Relaxed structures from a DFT study of the reaction C3H10NSi* → CH3* + C2H7NSi* at a full inhibitor layer of hexamethyldisilazane (bound by SiMe3(NHSiMe3) → SiC3H10N* + SiC3H9*; 1.3 per nm²) on bare Mo(110)

They can include metastable forms and reference structures, such as a clean host or a free molecule. Learned potentials proposed many of the starting structures, and made any amorphous part.

A slab (C12H38Mo88N2Si4), relaxed in r2SCAN+rVV10 with the first 44 atoms held:
144
Lattice="12.9631 0 0 -6.1003 11.8623 0 0 0 27.5" pbc="T T F"
Mo 6.482 0 6
Mo 9.15 0.539 6
Mo 11.819 1.078 6
Mo 1.525 1.618 6
Mo 4.194 2.157 6
Mo 6.863 2.696 6
Mo 9.532 3.235 6
Mo -0.762 3.774 6
Mo 1.906 4.314 6
Mo 4.575 4.853 6
Mo 7.244 5.392 6
Mo -3.05 5.931 6
Mo -0.381 6.47 6
Mo 2.288 7.01 6
Mo 4.957 7.549 6
Mo 7.625 8.088 6
Mo -2.669 8.627 6
Mo 0 9.166 6
Mo 2.669 9.706 6
Mo 5.338 10.245 6
Mo -4.957 10.784 6
Mo -2.288 11.323 6
Mo 0 0 8.223
Mo 2.669 0.539 8.223
Mo 5.338 1.078 8.223
Mo 8.007 1.618 8.223
Mo 10.676 2.157 8.223
Mo 0.381 2.696 8.223
Mo 3.05 3.235 8.223
Mo 5.719 3.774 8.223
Mo 8.388 4.314 8.223
Mo -1.906 4.853 8.223
Mo 0.763 5.392 8.223
Mo 3.431 5.931 8.223
Mo 6.1 6.47 8.223
Mo 8.769 7.01 8.223
Mo -1.525 7.549 8.223
Mo 1.144 8.088 8.223
Mo 3.813 8.627 8.223
Mo 6.482 9.166 8.223
Mo -3.813 9.706 8.223
Mo -1.144 10.245 8.223
Mo 1.525 10.784 8.223
Mo 4.194 11.323 8.223
Mo 9.152 0.554 10.442
Mo 4.575 4.871 10.448
Mo -0.379 6.485 10.442
Mo -4.957 10.801 10.448
Mo 11.808 1.082 10.458
Mo 1.52 1.614 10.458
Mo 4.189 2.147 10.463
Mo 6.875 2.701 10.454
Mo 9.532 3.235 10.454
Mo -0.748 3.784 10.476
Mo 1.898 4.311 10.472
Mo 7.24 5.382 10.467
Mo 9.905 5.924 10.464
Mo 2.276 7.014 10.458
Mo 4.952 7.545 10.458
Mo 7.621 8.078 10.464
Mo -2.656 8.633 10.454
Mo 0 9.166 10.454
Mo 2.684 9.716 10.475
Mo 5.33 10.242 10.472
Mo -2.291 11.313 10.467
Mo 0.374 11.854 10.464
Mo 3.114 3.249 12.536
Mo -1.921 4.871 12.544
Mo 6.544 9.18 12.537
Mo 1.51 10.803 12.545
Mo 0.024 0.021 12.585
Mo 5.366 1.097 12.558
Mo 8.013 1.608 12.574
Mo 10.679 2.132 12.59
Mo 5.72 3.773 12.616
Mo 3.454 5.952 12.583
Mo 8.798 7.028 12.557
Mo -1.517 7.54 12.574
Mo 1.148 8.065 12.589
Mo -3.812 9.705 12.616
Mo 2.661 0.537 12.7
Mo 0.335 2.691 12.651
Mo 8.389 4.289 12.72
Mo 0.809 5.381 12.673
Mo 6.093 6.469 12.702
Mo 3.767 8.621 12.651
Mo -1.143 10.221 12.719
Mo 4.24 11.312 12.67
N 0.85 3.966 14.357
N 4.286 9.897 14.355
H 2.666 1.495 14.622
H 1.84 3.943 14.634
H 9.322 4.37 14.637
H 6.095 7.425 14.624
H 5.277 9.873 14.63
H -0.21 10.3 14.639
Si 6.659 4.792 14.83
Si -2.872 10.724 14.83
H -1.751 5.759 15.3
H 1.685 11.692 15.305
C 2.816 0.665 15.361
H 10.935 2.589 15.415
C 8.476 4.488 15.368
C 6.246 6.594 15.362
H 1.403 8.528 15.425
C -1.056 10.418 15.369
H 1.886 0.646 15.935
Si -0.035 4.022 15.89
H 5.317 6.575 15.937
Si 3.403 9.954 15.889
H 9.217 0.542 16.034
H 3.632 1.035 15.989
H -0.665 1.612 15.957
H 5.92 2.694 15.975
H 8.512 3.567 15.955
H 4.61 3.884 15.966
H 8.8 5.331 15.983
H -0.322 6.472 16.034
H 7.063 6.965 15.989
H 2.767 7.545 15.952
H -3.616 8.627 15.973
H -1.023 9.497 15.956
H -4.922 9.823 15.968
H -0.733 11.261 15.986
C -1.185 2.561 16.115
C 5.687 3.755 16.093
C -0.997 5.613 16.083
C 2.252 8.495 16.118
C -3.845 9.689 16.093
C 2.442 11.545 16.085
H -1.512 5.626 17.05
H 11.363 2.564 17.129
H 1.891 3.055 17.138
H 5.96 4.063 17.108
H 1.969 4.821 17.111
H 1.847 8.497 17.136
H 5.334 8.99 17.131
H -3.569 9.995 17.108
H 5.408 10.756 17.108
H 1.93 11.558 17.053
C 1.292 3.967 17.211
C 4.733 9.9 17.207
H 0.861 4.003 18.214
H 4.303 9.933 18.211
